First-principles data

DFT-HSE06 run on SbP3O9 (Cc, #9) finished: theoretical least direct gap = 6.12 eV, theoretical band gap with spin-orbit coupling = 5.98 eV, density = 3.01 g/cm³, energy above competing phases = -10 meV/atom